DFT results

Q: What does PBEsol give for the (11-20) surface of NaRhSe2 (space group R-3m) (9.4 Å film)?
A: The work function is 4.3 eV.

Q: What does HSE06 give for hexagonal intermetallic Ti₂CoAl₃ (space group #194) (remark: doubtful)?
A: The energy of formation is -0.5 eV per atom.

Task: estimate the PBEsol result for the (010) surface of MgCdS2 (space group Pmmn) (7.9 Å film).
Answer: surface energy 0.5 J/m²

Task: estimate the MACE-MPA-0+D3(BJ) (machine-learned potential) result for the (100) facet of orthorhombic calcium platinum oxide (Ca₂PtO₄) (space group #55) (11.4 Å film).
Answer: surface energy 2.0 J/m²

Task: estimate the HSE06 result for bismuth at the tellurium position (BiTe) (site 3 of 4) in orthorhombic titanium molybdenum telluride (TiMo₃Te₈) (space group #25) (1 in 16).
Answer: density of states within about 0.4 eV of the Fermi level 0.235 states/eV per atom

Q: What does HISS give for orthorhombic intermetallic AuSn (space group #62)?
A: The density of states within about 0.2 eV of the Fermi level is 0.386 states/eV per atom.

Q: What does SevenNet-l3i5 (machine-learned potential) give for orthorhombic europium cobalt ruthenium silicide (Eu₂Co₃RuSi₄) (space group #21)?
A: The shear modulus (Hill average) is 54.08 GPa, the Young's modulus (Hill average) is 138.9 GPa, the highest zone-centre vibration of the computed cell is 402.2 cm⁻¹, the energy of mixing from EuRu2Si2 and EuCo2Si2 in the I4/mmm structure is 13.18 meV/atom, the Poisson's ratio (Hill average) is 0.284 and the longitudinal speed of sound in a polycrystal is 4.997 km/s.

Task: estimate the HSE06 result for the (100) facet of tetragonal intermetallic ScZr₂Zn₅ (space group #139) (4.4 Å film).
Answer: density of states within about 0.2 eV of the Fermi level 0.699 states/eV per atom

Q: What does PBEsol give for a neutral Nb-on-Mo antisite (site 4 of 4) in NbMo15 (space group Pm-3m) (32-atom cell, Nb-rich)?
A: The defect formation energy is -0.4 eV.

Q: What does HSE06 give for hexagonal ordered Ta₀.₆Nb₀.₄N (space group #187)?
A: The density of states within about 0.4 eV of the Fermi level is 0.033 states/eV per atom.

Task: estimate the LDA result for the (0001) facet of trigonal europium cadmium antimonide (EuCd₂Sb₂) (space group #164) (14.9 Å film) (remark: doubtful: it includes the strain energy of another functional's geometry).
Answer: surface energy 0.5 J/m²

Q: What does PET-OMat-S (machine-learned potential) give for tetragonal intermetallic Mg₅Pt₃ (space group #140)?
A: The shear modulus (Hill average) is 16.59 GPa, the Young's modulus (Hill average) is 46.75 GPa, the elastic constant C11 is 142.3 GPa, the elastic constant C12 is 76.11 GPa, the elastic constant C13 is 45.18 GPa and the elastic constant C33 is 152.6 GPa.

Q: What does PBEsol give for the (100) facet of tetragonal EuFCl (space group #129) (4.0 Å film)?
A: The electron affinity is 2.3 eV.

Q: What does r2SCAN give for Sr substituting for Sc in AlB2-type ScB2 (space group P6/mmm) (1 in 8)?
A: The lattice constant a is 3.175 Å, the lattice constant c is 3.628 Å, the mean distance from the doped site to its 12 nearest neighbours is 2.667 Å and the change in volume per atom is 5.060 %.

Q: What does r2SCAN-L give for magnesium at the titanium position (MgTi) in tetragonal intermetallic Ti₂PdAl₈ (space group #123) (1 in 8)?
A: The density of states within about 0.4 eV of the Fermi level is 0.455 states/eV per atom.

Task: estimate the HSE06 result for the (001) facet of orthorhombic tantalum vanadium boride (TaVB₃) (space group #63) (4.6 Å film).
Answer: calculated band gap 0.0 eV

Q: What does LDA give for tin at the magnesium position (SnMg) in rocksaline MgMoN₂ (1 in 8)?
A: The calculated gap between filled and empty levels is 0.000 eV.

Task: estimate the SCAN+rVV10 result for tetragonal intermetallic Ti₃Ag (space group #129).
Answer: density of states within about 0.2 eV of the Fermi level 1.119 states/eV per atom

Task: estimate the HSE06 result for the (110) facet of tetragonal intermetallic AuAl (space group #140) (12.3 Å film) (remark: doubtful: it includes the strain energy of another functional's geometry).
Answer: surface energy 0.8 J/m²

Task: estimate the r2SCAN result for orthorhombic potassium indium chloride (K₂InCl₃) (space group #71).
Answer: shear modulus (Hill average) 8.26 GPa, Young's modulus (Hill average) 21.77 GPa, Poisson's ratio (Hill average) 0.318, longitudinal speed of sound in a polycrystal 3.440 km/s, transverse speed of sound in a polycrystal 1.777 km/s and elastic Debye temperature 187.2 K

Q: What does r2SCAN+SOC give for cadmium at the indium position (CdIn) (12-fold site) in tetragonal intermetallic YAgIn₅ (space group #123) (1 in 20)?
A: The density of states within about 0.4 eV of the Fermi level is 0.386 states/eV per atom.

Q: What does HSE06+D3 give for a two-dimensional crystal of monoclinic strontium tin iodide (Sr₂SnI₆) (space group #12) (1 layer)?
A: The mean electron mass is 0.49 electron masses.

Task: estimate the PBEsol result for orthorhombic potassium lithium aluminum phosphide (K₂LiAlP₂) (space group #72).
Answer: energy of formation -0.7 eV per atom

Q: What does PBEsol give for the (0001) facet of rhombohedral intermetallic Ti₂VMo₂ (space group #166) (9.0 Å film)?
A: The work function is 3.6 eV.